formula; symmetry; system; observed; theory; remark; result
α-Al2O3; R-3c; Mn substituting for Al, 1 in 16; undoped Al2O3 (α (sapphire), R-3c): band gap 8.8 eV; r2SCAN; -; "calculated widest gap near the Fermi level 2.045 eV; calculated gap between filled and empty levels 0.795 eV"
ZrMnPt₂; -; (100)-oriented slab, around 8 angstroms thick, outermost manganese swapped out for cobalt; -; r2SCAN; doubtful: the cell isn't fully relaxed; work function 4.35 eV
Mg2Zn8Se2TeS7; Pm; -; -; LDA; doubtful: it includes the strain energy of another functional's geometry; energy of formation -0.89 eV/atom
Ca₃RuO₆; R3̄, rhombohedral; -; -; r2SCAN; -; largest spin moment on one atom 1.306 μB
Zr6CN5; C2/m; -; -; PBEsol; -; density of states within about 0.4 eV of the Fermi level 0.285 states/eV per atom
Hf₃Cu; P4/mmm, tetragonal; -; -; r2SCAN; -; "density of states within about 0.2 eV of the Fermi level 0.773 states/eV per atom; mean Fermi velocity 2.686 10⁵ m/s"
Sc₂Zr₂N₃; C2/m, monoclinic; -; -; SevenNet-0 (machine-learned potential); without LO-TO splitting; top optical phonon 538 cm-1
PdCuZn₂; Fm3̄m, cubic; -; -; r²SCAN+rVV10+SOC; -; density of states within about 0.4 eV of the Fermi level 0.299 states/eV per atom
Sc2AgGa2; P4/mbm; (100) surface, 10.1 Å film; -; vdW-DF3-opt2; -; density of states within about 0.2 eV of the Fermi level 0.972 states/eV per atom
LaRhPdIn₂; P4/nmm, tetragonal; -; -; BLYP; -; density of states within about 0.2 eV of the Fermi level 0.679 states/eV per atom
Ti₂RuZn; P4/mmm, tetragonal; neutral antisite Ti on the Ru sublattice (Ti_{Ru}), supercell size: 32 atoms; -; r2SCAN; -; "mean outward shift of the defect site's first shell of neighbours 0.030 Å; largest shift of a host atom 0.090 Å"
Rh₂Pd₃; R3̄m, rhombohedral; -; -; r²SCAN+D3(BJ); -; volume 14.2 Å³/atom
ScPtCu; I4mm; -; -; r2SCAN; -; "lattice constant a 3.390 Å; lattice constant c 8.354 Å; density 10.50 g/cm³; mean distance to the nearest neighbour 2.733 Å; shortest distance between two atoms 2.725 Å"
Cu₂ZnSiSe₂Te₂; Fmm2, orthorhombic; -; -; r2SCAN; -; mean electron mass 0.23 m_e
BeCdSe₂; Pmc2₁, orthorhombic; Br substituting for Se (Br_{Se}) (site 1 of 2), site fraction 1/16; -; PBEsol; -; substitution energy 1.51 eV
B1 TaC; -; Bi substituting for Ta (Bi_{Ta}), site fraction 1/27; -; r2SCAN; -; "lattice constant a 4.487 Å; mean distance from the doped site to its 6 nearest neighbours 2.334 Å; change in volume per atom 1.639 %"